DFT results

Compound, Symmetry, Case, Functional, Electron work function [eV]
ScZr2Si2, P4/mbm, (310) surface, DFT (r2SCAN), 3.67
(112) Nb5V2 surface, "I4/mmm, tetragonal", -, DFT-PBEsol, 4.18